First-principles data

HSE06 gives CSe2 (P42/mnm) (relaxed from P42/mnm) a calculated band gap of 2.9 eV.
EAM (force field) predicts that Cu5Pt7 (P3m1) has a lowest optical phonon at the zone centre (negative if imaginary) of 19.17 cm⁻¹.